Simulation summary

Compound; Space group; Case; Method; Remark; Enthalpy of formation [eV per atom]
wolframite-type GaTaO₄; -; -; r2SCAN meta-GGA; -; -2.69
ordered Sn₀.₂₅Ge₀.₇₅P; C2/m, #12; -; r²SCAN+D3(BJ); -; 0.04
Y4CoPd; C2/c; -; r²SCAN+rVV10; -; -0.30
SrBi2ZrO6; R3; -; SevenNet-l3i5 (machine-learned potential); -; -2.18
chalcopyrite In₀.₅Ga₀.₅Sb; -; -; HSE06 hybrid DFT; -; -0.23
InGa₃Se₃S; Pm, #6; -; PET-OMat-S+D3(BJ) (machine-learned potential); -; -0.55
GdTe₃; Cmcm, #63; nanosheet, 1 layer; rVV10; -; -0.86
Nb3VB4; Cm; -; AM05; doubtful: it includes the strain energy of another functional's geometry; -0.84
Mn₂Co₄Au₂N; I4/mmm, #139; -; DFT (PBEsol); -; -0.02
PtTa₂Se₆; C2/m, #12; nanosheet, 1 layer; rVV10; -; -0.52
Sc₃CAs; Cmcm, #63; -; HSE06 hybrid DFT; doubtful: it includes the strain energy of another functional's geometry; -1.03
Fe9Al2Ga; P-3m1; -; r2SCAN meta-GGA; -; -0.16
YNiIn; P6̄2m, #189; -; PET-OMat-S (machine-learned potential); -; -0.53
Cs₂HgSnTe₄; I4̄2m, #121; -; DFT (PBEsol); -; -0.58
Mg₃Y₃AuCu₂; P6̄2m, #189; -; HSE06 hybrid DFT; doubtful: it includes the strain energy of another functional's geometry; -0.37
Re2SSe3; P-1; sheet, 1 layer; r²SCAN+D3(BJ)-ATM+SOC; doubtful: it includes the strain energy of another functional's geometry; -0.46
Sc₈Si₄TeSe₃; R3̄m, #166; -; r2SCAN meta-GGA; -; -1.26
Ta₂NbWC₃; R3m, #160; -; r2SCAN meta-GGA; -; -0.51
Zr₂MnCu; P4/mmm, #123; -; PET-OMat-S (machine-learned potential); -; -0.16
Al3Ga5P2Sb6; Pm; -; DFT-LDA; doubtful: it includes the strain energy of another functional's geometry; -0.16
CdMg2HgS3Se; Amm2; -; optB88-vdW; doubtful: it includes the strain energy of another functional's geometry; -1.07
ordered Cd₀.₂Zn₀.₈Te; Cm, #8; -; SevenNet-l3i5 (machine-learned potential); -; -0.48
Ca₃Ga₄Si₂; C2/m, #12; -; DFT-LDA; doubtful: it includes the strain energy of another functional's geometry; -0.51
Nb₃WPt₂Al₆; R3m, #160; -; revTPSS; doubtful: it includes the strain energy of another functional's geometry; -0.59